Computed values

copper(I) tetrathiophosphate (I-42m) was studied in r2SCAN, where its one-dimensional rms displacement of Cu atoms at 0 K equals 0.052 Å, its one-dimensional rms displacement of P atoms at 0 K equals 0.045 Å and its one-dimensional rms displacement of S atoms at 0 K equals 0.049 Å.